Computed values

With GGA-PBE, we obtain for a two-dimensional structure of Mg2H2O3 an electron affinity of 1.1 eV.